Computed values

When a F dopant on an O site neighboring a N dopant on an O site in zincite (ZnO) (most stable geometry for each charge state) is calculated with HSE06 (remark: its two charges lie on unlike sites or axes; not checked against measurements), the (+1/0) charge transition level above the VBM at -1.5% hydrostatic volume change is 0.971 eV, the (+1/0) charge transition level above the VBM at +1.5% hydrostatic volume change is 1.007 eV, the (+1/0) charge transition level above the VBM at -2% biaxial strain in the (001) plane is 0.989 eV, the (+1/0) charge transition level above the VBM at +2% biaxial strain in the (001) plane is 1.003 eV, the (+1/0) charge transition level above the VBM at -1% strain under uniaxial stress along [100], most favorable defect orientation is 0.999 eV and the (+1/0) charge transition level above the VBM at +1% strain under uniaxial stress along [100], most favorable defect orientation is 0.991 eV.

We ran HSE06 on N on O's site next to a vacancy of O in cubic Y2O3 (Ia-3) (in its lowest form at each charge) (remark: the supercell may bias an open shell's anisotropy; its two charges lie on unlike sites or axes; not checked against measurements) and found that its (+1/0) charge transition level above the VBM at -1.5% hydrostatic volume change is 3.516 eV, its (+1/0) charge transition level above the VBM at +1.5% hydrostatic volume change is 3.533 eV, its charge transition level ε(+1/0) relative to the VBM at -2% biaxial strain in the (001) plane, most favorable defect orientation is 3.565 eV, its charge transition level ε(+1/0) relative to the VBM at +2% biaxial strain in the (001) plane, most favorable defect orientation is 3.514 eV, its (+1/0) charge transition level above the VBM at -1% strain under uniaxial stress along [110], most favorable defect orientation is 3.546 eV and its (+1/0) charge transition level above the VBM at +1% strain under uniaxial stress along [110], most favorable defect orientation is 3.524 eV.

When a C dopant on an O site neighboring a Mg dopant on a Hf site in monoclinic HfO2 (most stable geometry for each charge state) is calculated with HSE06 (remark: the supercell may bias an open shell's anisotropy; not checked against measurements), the (+2/+1) charge transition level above the VBM at -1.5% hydrostatic volume change is 3.420 eV, the (+2/+1) charge transition level above the VBM at -2% biaxial strain in the (001) plane is 3.421 eV, the thermodynamic transition level ε(+2/+1) relative to the valence band maximum, uniaxial stress along [100] giving -1% strain is 3.513 eV and the thermodynamic transition level ε(+2/+1) relative to the valence band maximum, uniaxial stress along [100] giving +1% strain is 3.414 eV.

We ran HSE06 on F on O's site next to interstitial F in InGaZnO4 (P2/m) (with its cations ordered, in its lowest form at each charge) (remark: the supercell may bias an open shell's anisotropy; not checked against measurements) and found that its (+2/+1) charge transition level above the VBM at -1.5% hydrostatic volume change is 0.092 eV, its (+2/+1) charge transition level above the VBM at +1.5% hydrostatic volume change is 0.201 eV, its (+2/+1) charge transition level above the VBM at -2% biaxial strain in the (001) plane is 0.215 eV, its (+2/+1) charge transition level above the VBM at +2% biaxial strain in the (001) plane is 0.050 eV, its thermodynamic transition level ε(+2/+1) relative to the valence band maximum, uniaxial stress along [100] giving -1% strain is 0.140 eV and its thermodynamic transition level ε(+2/+1) relative to the valence band maximum, uniaxial stress along [100] giving +1% strain is 0.157 eV.

We ran HSE06 on the C self-interstitial neighboring interstitial O in 4H-SiC (most stable geometry for each charge state) (remark: not checked against measurements) and found that its (+1/0) charge transition level above the VBM at -1.5% hydrostatic volume change is 1.945 eV, its (+1/0) charge transition level above the VBM at +1.5% hydrostatic volume change is 1.969 eV, its (+1/0) charge transition level above the VBM at -2% biaxial strain in the (001) plane is 1.941 eV, its (+1/0) charge transition level above the VBM at +2% biaxial strain in the (001) plane is 1.777 eV, its (+1/0) charge transition level above the VBM at -1% strain under uniaxial stress along [100], most favorable defect orientation is 1.902 eV and its (+1/0) charge transition level above the VBM at +1% strain under uniaxial stress along [100], most favorable defect orientation is 1.902 eV.

When a B dopant on a Si site neighboring a C dopant on a Si site in β-Si3N4 (most stable geometry for each charge state) is calculated with HSE06 (remark: the pair may not be bound; the supercell may bias an open shell's anisotropy; its two charges lie on unlike sites or axes; not checked against measurements), the (0/-1) charge transition level above the VBM at -1.5% hydrostatic volume change is 1.219 eV, the (0/-1) charge transition level above the VBM at +1.5% hydrostatic volume change is 1.539 eV, the (0/-1) charge transition level above the VBM at -2% biaxial strain in the (001) plane is 0.716 eV, the (0/-1) charge transition level above the VBM at +2% biaxial strain in the (001) plane is 2.087 eV, the (0/-1) charge transition level above the VBM at -1% strain under uniaxial stress along [100], most favorable defect orientation is 1.376 eV and the (0/-1) charge transition level above the VBM at +1% strain under uniaxial stress along [100], most favorable defect orientation is 1.532 eV.

When an As dopant on a Si site neighboring the O self-interstitial in α-quartz SiO2 (most stable geometry for each charge state) is calculated with HSE06 (remark: the supercell may bias an open shell's anisotropy; not checked against measurements), the (+1/0) charge transition level above the VBM at -1.5% hydrostatic volume change is 2.279 eV, the (+1/0) charge transition level above the VBM at +1.5% hydrostatic volume change is 2.261 eV, the (+1/0) charge transition level above the VBM at -2% biaxial strain in the (001) plane is 2.350 eV, the (+1/0) charge transition level above the VBM at +2% biaxial strain in the (001) plane is 2.206 eV, the (+1/0) charge transition level above the VBM at -1% strain under uniaxial stress along [100], most favorable defect orientation is 2.281 eV and the (+1/0) charge transition level above the VBM at +1% strain under uniaxial stress along [100], most favorable defect orientation is 2.249 eV.

When a Ga vacancy in zinc-blende GaAs (F-43m) (most stable geometry for each charge state) is calculated with HSE06, the (-1/-2) charge transition level above the VBM at -1.5% hydrostatic volume change is 0.485 eV, the (-1/-2) charge transition level above the VBM at +1.5% hydrostatic volume change is 0.504 eV, the charge transition level ε(-1/-2) relative to the VBM at +2% biaxial strain in the (001) plane, most favorable defect orientation is 0.413 eV, the (-1/-2) charge transition level above the VBM at -1% strain under uniaxial stress along [110], most favorable defect orientation is 0.416 eV and the (-1/-2) charge transition level above the VBM at +1% strain under uniaxial stress along [110], most favorable defect orientation is 0.482 eV.

When Tc on a lattice site in diamond cubic Si (Fd-3m) (most stable geometry for each charge state) is calculated with HSE06, the (+1/0) charge transition level above the VBM at -1.5% hydrostatic volume change is 0.007 eV and the (+1/0) charge transition level above the VBM at +1.5% hydrostatic volume change is 0.043 eV.

When the Zr self-interstitial in monoclinic ZrO2 (P2_1/c) (most stable geometry for each charge state) is calculated with HSE06 (remark: a doubtful state; the supercell may bias an open shell's anisotropy; not checked against measurements), the (+4/+3) charge transition level above the VBM at -1.5% hydrostatic volume change is 2.904 eV, the (+4/+3) charge transition level above the VBM at +1.5% hydrostatic volume change is 3.004 eV, the (+4/+3) charge transition level above the VBM at -2% biaxial strain in the (001) plane is 3.022 eV, the (+4/+3) charge transition level above the VBM at +2% biaxial strain in the (001) plane is 2.971 eV, the thermodynamic transition level ε(+4/+3) relative to the valence band maximum, uniaxial stress along [100] giving -1% strain is 2.952 eV and the thermodynamic transition level ε(+4/+3) relative to the valence band maximum, uniaxial stress along [100] giving +1% strain is 2.933 eV.

When a Ta dopant on a Hf site in ZrHfO4 (Pc) (chemically ordered alloy, most stable configuration at every charge state) is calculated with HSE06 (remark: the supercell may bias an open shell's anisotropy; not checked against measurements), the (+1/0) charge transition level above the VBM at -1.5% hydrostatic volume change is 4.708 eV, the (+1/0) charge transition level above the VBM at +1.5% hydrostatic volume change is 4.641 eV, the (+1/0) charge transition level above the VBM at -2% biaxial strain in the (001) plane is 4.699 eV, the (+1/0) charge transition level above the VBM at +2% biaxial strain in the (001) plane is 4.674 eV, the thermodynamic transition level ε(+1/0) relative to the valence band maximum, uniaxial stress along [100] giving -1% strain is 4.638 eV and the thermodynamic transition level ε(+1/0) relative to the valence band maximum, uniaxial stress along [100] giving +1% strain is 4.700 eV.

We ran HSE06 on a N dopant on a P site neighboring a P vacancy in 3C-GaP (most stable geometry for each charge state) (remark: not checked against measurements) and found that its (+3/+1) charge transition level above the VBM at -1.5% hydrostatic volume change is 0.119 eV, its (+3/+1) charge transition level above the VBM at +1.5% hydrostatic volume change is 0.342 eV, its charge transition level ε(+3/+1) relative to the VBM at +2% biaxial strain in the (001) plane, most favorable defect orientation is 0.247 eV, its (+3/+1) charge transition level above the VBM at -1% strain under uniaxial stress along [110], most favorable defect orientation is 0.099 eV and its (+3/+1) charge transition level above the VBM at +1% strain under uniaxial stress along [110], most favorable defect orientation is 0.235 eV.

When Tc on Ga's site in beta-Ga2O3 (C2/m) (in its lowest form at each charge) is calculated with HSE06 (remark: the supercell may bias an open shell's anisotropy; not checked against measurements), the (+1/0) charge transition level above the VBM at -1.5% hydrostatic volume change is 3.560 eV, the (+1/0) charge transition level above the VBM at +1.5% hydrostatic volume change is 3.525 eV, the (+1/0) charge transition level above the VBM at -2% biaxial strain in the (001) plane is 3.610 eV, the (+1/0) charge transition level above the VBM at +2% biaxial strain in the (001) plane is 3.369 eV, the thermodynamic transition level ε(+1/0) relative to the valence band maximum, uniaxial stress along [100] giving -1% strain is 3.547 eV and the thermodynamic transition level ε(+1/0) relative to the valence band maximum, uniaxial stress along [100] giving +1% strain is 3.536 eV.

We ran HSE06 on a Sb dopant on a Si site in sinoite (Si2N2O) (most stable geometry for each charge state) (remark: the supercell may bias an open shell's anisotropy; not checked against measurements) and found that its (0/-1) charge transition level above the VBM at -1.5% hydrostatic volume change is 3.334 eV, its (0/-1) charge transition level above the VBM at +1.5% hydrostatic volume change is 3.219 eV, its (0/-1) charge transition level above the VBM at -2% biaxial strain in the (001) plane is 3.494 eV, its (0/-1) charge transition level above the VBM at +2% biaxial strain in the (001) plane is 3.155 eV, its thermodynamic transition level ε(0/-1) relative to the valence band maximum, uniaxial stress along [100] giving -1% strain is 3.324 eV and its thermodynamic transition level ε(0/-1) relative to the valence band maximum, uniaxial stress along [100] giving +1% strain is 3.212 eV.

When an O dopant on a N site in zinc-blende BN (most stable geometry for each charge state) is calculated with HSE06 (remark: not checked against measurements), the (+1/-1) charge transition level above the VBM at -1.5% hydrostatic volume change is 5.528 eV, the (+1/-1) charge transition level above the VBM at +1.5% hydrostatic volume change is 5.370 eV, the charge transition level ε(+1/-1) relative to the VBM at -2% biaxial strain in the (001) plane, most favorable defect orientation is 5.461 eV, the charge transition level ε(+1/-1) relative to the VBM at +2% biaxial strain in the (001) plane, most favorable defect orientation is 5.076 eV, the (+1/-1) charge transition level above the VBM at -1% strain under uniaxial stress along [110], most favorable defect orientation is 5.394 eV and the (+1/-1) charge transition level above the VBM at +1% strain under uniaxial stress along [110], most favorable defect orientation is 5.335 eV.

When P on N's site next to interstitial F in wurtzite GaN (P63mc) (in its lowest form at each charge) is calculated with HSE06 (remark: not checked against measurements), the (+3/+1) charge transition level above the VBM at -1.5% hydrostatic volume change is 0.936 eV, the (+3/+1) charge transition level above the VBM at +1.5% hydrostatic volume change is 1.017 eV, the (+3/+1) charge transition level above the VBM at -2% biaxial strain in the (001) plane is 0.693 eV, the (+3/+1) charge transition level above the VBM at +2% biaxial strain in the (001) plane is 1.119 eV, the (+3/+1) charge transition level above the VBM at -1% strain under uniaxial stress along [100], most favorable defect orientation is 0.903 eV and the (+3/+1) charge transition level above the VBM at +1% strain under uniaxial stress along [100], most favorable defect orientation is 1.015 eV.

We ran HSE06 on a N dopant on an O site neighboring a N dopant on an O site in A-type La2O3 (most stable geometry for each charge state) (remark: the supercell may bias an open shell's anisotropy; not checked against measurements) and found that its (+3/+2) charge transition level above the VBM at -1.5% hydrostatic volume change is 2.395 eV, its (+3/+2) charge transition level above the VBM at +1.5% hydrostatic volume change is 2.377 eV, its (+3/+2) charge transition level above the VBM at -2% biaxial strain in the (001) plane is 2.521 eV, its (+3/+2) charge transition level above the VBM at +2% biaxial strain in the (001) plane is 2.174 eV, its (+3/+2) charge transition level above the VBM at -1% strain under uniaxial stress along [100], most favorable defect orientation is 2.410 eV and its (+3/+2) charge transition level above the VBM at +1% strain under uniaxial stress along [100], most favorable defect orientation is 2.382 eV.

We ran HSE06 on an Au dopant on an Al site in wurtzite AlN (most stable geometry for each charge state) (remark: not checked against measurements) and found that its (0/-1) charge transition level above the VBM at -1.5% hydrostatic volume change is 2.011 eV, its (0/-1) charge transition level above the VBM at +1.5% hydrostatic volume change is 1.970 eV, its (0/-1) charge transition level above the VBM at +2% biaxial strain in the (001) plane is 1.720 eV, its (0/-1) charge transition level above the VBM at -1% strain under uniaxial stress along [100], most favorable defect orientation is 2.071 eV and its (0/-1) charge transition level above the VBM at +1% strain under uniaxial stress along [100], most favorable defect orientation is 1.985 eV.

When Zn on a lattice site in diamond (C) (most stable geometry for each charge state) is calculated with HSE06, the (-1/-2) charge transition level above the VBM at -1.5% hydrostatic volume change is 3.046 eV, the (-1/-2) charge transition level above the VBM at +1.5% hydrostatic volume change is 3.013 eV, the charge transition level ε(-1/-2) relative to the VBM at -2% biaxial strain in the (001) plane, most favorable defect orientation is 3.027 eV, the charge transition level ε(-1/-2) relative to the VBM at +2% biaxial strain in the (001) plane, most favorable defect orientation is 2.888 eV, the (-1/-2) charge transition level above the VBM at -1% strain under uniaxial stress along [110], most favorable defect orientation is 3.063 eV and the (-1/-2) charge transition level above the VBM at +1% strain under uniaxial stress along [110], most favorable defect orientation is 2.997 eV.

When a P dopant on a Si site neighboring an O vacancy in HfSiO4 (I4_1/amd) (most stable geometry for each charge state) is calculated with HSE06 (remark: not checked against measurements), the (-1/-3) charge transition level above the VBM at -1.5% hydrostatic volume change is 5.961 eV, the (-1/-3) charge transition level above the VBM at +1.5% hydrostatic volume change is 5.799 eV, the (-1/-3) charge transition level above the VBM at -2% biaxial strain in the (001) plane is 6.037 eV, the (-1/-3) charge transition level above the VBM at -1% strain under uniaxial stress along [100], most favorable defect orientation is 5.912 eV and the (-1/-3) charge transition level above the VBM at +1% strain under uniaxial stress along [100], most favorable defect orientation is 5.822 eV.

We ran HSE06 on a C dopant on an Al site in α-Al2O3 (R-3c) (most stable geometry for each charge state) (remark: the supercell may bias an open shell's anisotropy; not checked against measurements) and found that its (0/-1) charge transition level above the VBM at -1.5% hydrostatic volume change is 5.081 eV, its (0/-1) charge transition level above the VBM at +1.5% hydrostatic volume change is 4.992 eV, its (0/-1) charge transition level above the VBM at -2% biaxial strain in the (001) plane is 5.240 eV, its thermodynamic transition level ε(0/-1) relative to the valence band maximum, uniaxial stress along [100] giving -1% strain is 5.071 eV and its thermodynamic transition level ε(0/-1) relative to the valence band maximum, uniaxial stress along [100] giving +1% strain is 4.963 eV.

We ran HSE06 on a N dopant on a P site neighboring an In vacancy in cubic InP (F-43m) (most stable geometry for each charge state) and found that its (-2/-3) charge transition level above the VBM at -1.5% hydrostatic volume change is 0.853 eV, its (-2/-3) charge transition level above the VBM at +1.5% hydrostatic volume change is 0.911 eV, its charge transition level ε(-2/-3) relative to the VBM at -2% biaxial strain in the (001) plane, most favorable defect orientation is 0.803 eV, its charge transition level ε(-2/-3) relative to the VBM at +2% biaxial strain in the (001) plane, most favorable defect orientation is 0.812 eV, its (-2/-3) charge transition level above the VBM at -1% strain under uniaxial stress along [110], most favorable defect orientation is 0.841 eV and its (-2/-3) charge transition level above the VBM at +1% strain under uniaxial stress along [110], most favorable defect orientation is 0.867 eV.